formula & space group & theory & computed electronic band gap [eV] \\
\hline
LiBaBiS3 & P2_1/m, no. 11 & r2SCAN+rVV10 & 2.11 \\
Cs3(B12H12)At & R-3m & HSE06 hybrid DFT & 5.15 \\
LaScRuGe2 & I-4m2 & HSE06 hybrid DFT & 0.00 \\
TiTa2W8 & C2/m, no. 12 & r2SCAN meta-GGA & 0.00 \\